Crystal  Symmetry  Case  Method  Remark  Total reaction energy per atom removed [eV]
HfF4(100)  -  reaction Hf* + 4 F* + 4 SiBr4(g) → Hf vacancy + HfBr4(g) + 4 SiFBr3(g) at a top Hf atom (originally bonded to 6 F), 1.52 nm² cell  RPBE//r²SCAN+rVV10  r2SCAN+rVV10 missed its lab check on which materials etch  -0.09
crystalline ZnCl2  Pna21  etch reaction ZnCl2(s) + pyridine(g) → ZnCl2(py)(g) (py = pyridine)  RPBE//r²SCAN+rVV10  only r2SCAN+rVV10 has a lab check's verdict  -0.28
amorphous AlF3  -  reaction Al* + 3 F* + 2 PMe3(g) → Al vacancy + AlF3(PMe3)2(g) at a top Al atom (originally bonded to 5 F), in-plane supercell area: 1.39 nm2  ωB97M-V//r²SCAN+rVV10  not checked against measurements; one site of one small amorphous model  2.08
amorphous ZrF4  -  reaction Zr* + 4 F* + 2 HCl(g) → Zr vacancy + ZrF2Cl2(g) + 2 HF(g) at a top Zr atom (originally bonded to 6 F), in-plane supercell area: 1.39 nm2  r²SCAN+rVV10  this method missed its lab check on which materials etch; one site of one small amorphous model  3.37